formula & space group & method & energy relative to the C2/c phase [meV atom⁻¹] \\
\hline
α-quartz SiO$_{2}$ & P3$_{2}$21, No. 154 & SevenNet-l3i5 (machine-learned potential) & -0.95 \\